First-principles data

Q: What does r2SCAN give for R-diniobium pentoxide?
A: The volumetric strain ΔV/V0 due to filling with Li is 3.2 %, the V_avg for Li intercalation is 1.59 V, the mean binding energy of lithium atoms in the host's interstices is 1.59 eV, the lithium uptake in atoms per formula unit is 1 and the energy above competing phases after full Li insertion is 81 meV/atom.